Calculated properties

Q: What does HISS give for interstitial O near the interface of amorphous HfO2 on amorphous InGaZn4O7 (1.2 Å into the amorphous HfO2 from interface 1, bonded to 2 O at charge +2, bonded to 2 Hf + 1 Zn at charge -2, Fermi level at the VBM of amorphous InGaZn4O7, against O2 molecules) (remark: one site in one model; includes a wider rearrangement of the stack; the defect moves or rebonds away from this site; not checked against measurements)?
A: The formation energy of the defect with charge q = -2 is 5.44 eV.

Q: What does RPBE//rev-vdW-DF2 give for SiClOC(CH3)(CHC(CH3)(O)) adsorbed on Si-terminated CoSi2(111) (remark: the same calculation in rev-vdW-DF2 missed its lab check)?
A: The formation energy referenced to gas-phase CH4, H2O, SiH4, HCl and H2 is 5.27 eV.

Task: estimate the HSE06 result for interstitial H in amorphous In-Ga oxide (In:Ga = 1:1) (mean over 5 sites with 2 In around the hydroxyl's O, Fermi level at the conduction band minimum, against ½H2) (remark: a learned potential made the glass; not checked against measurements).
Answer: formation energy at charge +1 -0.93 eV

Q: What does optB88-vdW//rev-vdW-DF2 give for OH adsorbed on Co/Si-terminated CoSi(100) (remark: the same calculation in rev-vdW-DF2 missed its lab check)?
A: The formation energy with H2O(g) and H2(g) as reference states is -0.90 eV.